Calculations on an O atom (bonded to 1 In, 1 Ga and 2 Zn; 3.12 Å from the defect) at interstitial H (charge -1; as H on metal; nearest metals Zn at 1.6 Å, Zn at 1.8 Å, In at 2.7 Å, In at 2.7 Å and Zn at 3.2 Å) in glassy InGaZnO4 with HSE06 on r²SCAN geometries (remark: such values missed their lab check; a learned potential made the glass; usually not the lowest form at this charge; includes a lasting rearrangement of the glass) yield a NQCC C_Q for ¹⁷O of -3.17 MHz. With HSE06 on r²SCAN geometries, we obtain for an O atom (bonded to 4 In; 2.87 Å from the defect) at interstitial H (charge -1; as H on metal; nearest metals In at 1.8 Å, In at 2.1 Å, Ga at 2.9 Å, In at 3.6 Å and In at 3.7 Å) in a-In–Ga–Zn–O with cation ratio In:Ga:Zn = 10:1:1 (remark: such values missed their lab check; a learned potential made the glass; usually not the lowest form at this charge; the sign means little, as η is near 1) a NQCC C_Q for ¹⁷O of -2.27 MHz.